First-principles data

Task: estimate the HSE06 hybrid DFT result for threefold vacancy beside Sn in HfO2 at Δμ(O) = −3.9 eV.
Answer: first-electron trap depth 2.30 eV, defect relaxation energy for the first captured electron 1.68 eV, U value of the defect -0.621 eV and binding energy E_b 0.417 eV